Formula & Case & Theory & Remark & ⁶⁷Zn NMR quadrupolar coupling parameter C_Q [MHz] \\
\hline
am-InGaZnO4 & Zn atom (bonded to 4 O at 1.88 to 2.23 Å), melt-quench model no. 4, without defects & HSE06 on r2SCAN geometries & such values missed their lab check; a learned potential made the glass & 24.3 \\